Computed values

1. PbN3Br [Pnma], (010) surface, 6.3 Å film: HISS electron affinity χ 3.31 eV
2. Ag2Ga2SSe3 (100) surface [C2, #5], 10.9 Å film: r²SCAN+D3(BJ) calculated VBM–CBM gap 1.75 eV
3. SrSnS2 [Cm, #8]: HSE06 calculated VBM–CBM gap 0.87 eV
4. Mn5FeCo6 [Cmmm, #65], neutral cobalt vacancy defect (next to 2 Fe and 6 Mn), 36-atom cell: r²SCAN+rVV10 mean density of states in a window of roughly ±0.4 eV centred on EF 0.835 states/eV per atom, spin polarisation near the Fermi level 42.33 %, net spin magnetization integrated over the cell 74.45 Bohr magnetons, largest on-site spin moment 3.243 Bohr magnetons
5. Y2ScIn3Se6 [C2/m, #12], lead dopant on an indium site (site 2 of 2), 1 in 12: r2SCAN unit cell dimension a 7.024 angstrom, lattice parameter b 12.21 angstrom, unit-cell edge length c 8.117 angstrom, average nearest-neighbor distance at the 6-coordinate dopant site 3.265 angstrom, relative change in volume per atom 0.220 %
6. Ti5Sn2 [C2/m, #12], neutral tin vacancy defect, 28-atom cell: HSEsol mean density of states in a window of roughly ±0.4 eV centred on EF 0.701 states/eV per atom
7. Al2PN [Cm]: PET-MAD-S 1.6 (machine-learned potential) Debye temperature from elastic wave velocities 694.8 K
8. MoSi2-type Au2Al, palladium dopant on an aluminum site, 1 in 9: AM05 (remark: doubtful: it includes the strain energy of another functional's geometry) substitution energy 0.83 eV